Calculated properties

## AgAu2Cu5 [Cmmm]
HISS results
electronic density of states near the Fermi level (within about 0.4 eV): 0.206 states/eV per atom
formation energy referenced to the Cmmm phases of Au₃Cu₅ and Ag₃Cu₅: -15.30 meV/atom

## ordered CaHf₀.₅Zr₀.₅N₂ [P2/m]
r2SCAN results
directionally averaged hole effective mass (harmonic mean): 0.404 m_0
frequency of the highest optical mode at Γ in the computed cell: 631.2 cm⁻¹

## ZnCrF₆ [R-3]
r2SCAN results
net magnetic moment μ: 0.2 μB/atom

## PdPt₂Te₃Se₃ [R3]
r2SCAN+rVV10+SOC results
electronic density of states near the Fermi level (within about 0.2 eV): 0.373 states/eV per atom